compound; space group; system; functional; remark; reduction of the lattice thermal conductivity at 300 K [%]; added thermal resistivity at 300 K [m K/kW]
2H-AlN; -; rhenium-on-aluminum substitution, charge +2, 2 unpaired electrons, no free-carrier scattering, 1e20 defects/cm³, averaged over directions; PBEsol (partly with r2SCAN force constants) + T-matrix and Boltzmann transport; "the same calculation in r2SCAN missed its lab check on dopants that give free carriers; the defect's scattering is probably a little low; leaves out scattering by the defect's spin or reorientation"; 71; 7.8
3C-SiC; F-43m; Mn on C's site, charge +1, 2 unpaired electrons, Mn relaxed off the site, like an interstitial beside a vacancy, no free-carrier scattering, 1e20 defects/cm³; PBEsol (partly with r2SCAN force constants) + T-matrix and Boltzmann transport; "the same calculation in r2SCAN missed its lab check on dopants that give free carriers; the defect's scattering is probably a little low; leaves out scattering by the defect's spin or reorientation; may not be converged in the phonon mesh; from a small supercell, whose images affect the defect strongly"; 66; 4.0